Simulation summary

crystal, space group, case, theory, lowest optical phonon at the zone centre (negative if imaginary) [cm⁻¹]
trigonal Ge3Si, P3m1, -1% uniaxial strain along [0001], DFT (LDA), 55.54
marcasite-type RuTe2, Pnnm, "+3.6% uniaxial strain along [100], other dimensions held", DFT-PBE, 96.41
cubic Ca6SnBiN2, Fm-3m, -, DFT-r2SCAN, 83.92
monoclinic Ru6PdNiSi4, Pm, -, MACE-MPA-0 (machine-learned potential), 99.09
WC-type NbN, -, at 8 GPa, PET-OMat-S (machine-learned potential), 542.2
tetragonal SrCaCu2S4, P4/mmm, -, SevenNet-l3i5 (machine-learned potential), 62.74
monoclinic PbGe3, C2/m, -, DFT-PBE, 27.81
tetragonal SnSiO4, I41md, -, SevenNet-0 (machine-learned potential), -153.2
trigonal Al2NP, P3m1, "+2% biaxial strain in the (11-20) plane, other dimensions held", PET-OMAD-S (machine-learned potential), 151.8
cubic K2TeI6, Fm-3m, -, MACE-MPA-0 (machine-learned potential), -37.97
wurtzite GaSb, -, -1% biaxial strain in the (10-10) plane, PET-OMat-S (machine-learned potential), 38.20
GeSSe, -, 2D sheet, DFT (LDA), 73.38